Computed values

formula	symmetry	method	result
NaLaHf2O6	P4/mmm	MACE-MPA-0 (machine-learned potential)	Voigt–Reuss–Hill shear modulus 79.45 GPa; E_VRH 206.8 GPa; second-order elastic constant C11 318.4 GPa; second-order elastic constant C12 79.97 GPa; second-order elastic constant C13 108.8 GPa; second-order elastic constant C33 331.4 GPa
RuCoTiSi6	Imm2	SevenNet-l3i5 (machine-learned potential)	Voigt–Reuss–Hill shear modulus 56.59 GPa; E_VRH 149.9 GPa; ν_VRH 0.324; polycrystalline longitudinal elastic wave velocity vl 6.762 km/s; isotropic aggregate VS 3.448 km/s; θD^el 470.7 K
marcasite-type RuAs₂	Pnnm	DFT-LDA	Voigt–Reuss–Hill shear modulus 118.4 GPa; E_VRH 289.6 GPa; ν_VRH 0.223; polycrystalline longitudinal elastic wave velocity vl 6.303 km/s; isotropic aggregate VS 3.764 km/s
HfZr6TiN8	P2/m	SevenNet-l3i5 (machine-learned potential)	Voigt–Reuss–Hill shear modulus 122.6 GPa; E_VRH 314.8 GPa; ν_VRH 0.284; polycrystalline longitudinal elastic wave velocity vl 7.250 km/s; isotropic aggregate VS 3.984 km/s; θD^el 579.1 K